{"compound": "H-saturated Si(001)-(2×1) surface", "system": "reaction GeH3(g) + H* → GeH4(g) (abstraction by a radical) at a surface Ge atom next to Si, cell area 2.36 nm²", "method": "HSE06-D3(BJ)//r2SCAN+rVV10", "remark": "its k-points omit Γ, so the gap may be too wide", "lowest unoccupied orbital energy of the slab on the vacuum scale after the step, once any gaseous product has left [eV]": -3.89}
{"compound": "α-cristobalite SiO2(101) with 4.9 single silanols per nm²", "system": "reaction OH* + NH3 → NH2* + H2O (surface group's replacement), 1.63 nm² cell", "method": "HSE06-D3(BJ)//r2SCAN+rVV10", "lowest unoccupied orbital energy of the slab on the vacuum scale after the step, once any gaseous product has left [eV]": -1.30}
{"compound": "(0001) face of β-Si3N4 bearing 6.0 NH2 and 6.0 NH per 100 Å²", "system": "reaction N-H* + B(OEt)3 → N-B(OEt)2* + EtOH (first ligand exchange), cell area 1.50 nm²", "method": "HSE06-D3(BJ)//r2SCAN+rVV10", "lowest unoccupied orbital energy of the slab on the vacuum scale after the step, once any gaseous product has left [eV]": -0.77}
{"compound": "(111) surface of germanium with every outermost atom terminated by a single hydrogen atom", "system": "etch step (*Ge)GeHCl2 + HCl(g) → *GeH + GeHCl3(g) (HCl breaking the last Ge-Ge back bond), cell area 1.25 nm²", "method": "HSE06-D3(BJ)//r2SCAN+rVV10", "remark": "its k-points omit Γ, so the gap may be too wide", "lowest unoccupied orbital energy ε_LUMO of the slab relative to E_vac (post-step, any volatile product removed) [eV]": -3.05}
{"compound": "Si(100)-(2×1), with one OH and one H on each dimer, and every OH on the same side of the row", "system": "reaction O-H* + O-InMe2* → (O)2InMe* + CH4 (later ligand exchange; following O-H* + InMe3 → O-InMe2* + CH4; the grafted In is bonded to one O and one OH of the surface), 1.18 nm² cell", "method": "r2SCAN+rVV10", "remark": "its k-points omit Γ, so the gap may be too wide", "lowest unoccupied orbital energy of the slab on the vacuum scale after the step, once any gaseous product has left [eV]": -3.00}
{"compound": "hydroxylated α-Al2O3(0001), with 5.1 terminal OH and 5.1 bridging OH per nm²", "system": "reaction O-H* + ZnEt2 → O-ZnEt* + C2H6 (first ligand exchange), 1.37 nm² cell", "method": "HSE06-D3(BJ)//r2SCAN+rVV10", "lowest unoccupied orbital energy of the slab on the vacuum scale after the step, once any gaseous product has left [eV]": -1.65}